Calculated properties

[DFT-r2SCAN] Nb₃Ta₆Te₂S₃ (P2₁/m): partial DOS of Ta 5d states at EF per eV and Ta atom = 0.52, partial DOS of Nb 4d states at EF per eV and Nb atom = 0.75, partial DOS of Te 5s states at EF per eV and Te atom = 0.011, partial DOS of Te 5p states at EF per eV and Te atom = 0.17, partial DOS of S 3p states at EF per eV and S atom = 0.080
[DFT-r2SCAN] lanthanum platinum gallium arsenide La₂Pt₄Ga₃As (P-4m2): partial DOS of As 4p states at EF per eV and As atom = 0.18
[DFT-r2SCAN] scandium cobalt germanide ScCo₂Ge₄ (Pnma): partial DOS of Sc 3d states at EF per eV and Sc atom = 0.34, partial DOS of Co 3d states at EF per eV and Co atom = 0.39, partial DOS of Ge 4s states at EF per eV and Ge atom = 0.026, partial DOS of Ge 4p states at EF per eV and Ge atom = 0.14
[r²SCAN+rVV10] La4SnAsTe2 (P2/m): partial DOS of Te 5s states at EF per eV and Te atom = 0.002, partial DOS of Te 5p states at EF per eV and Te atom = 0.054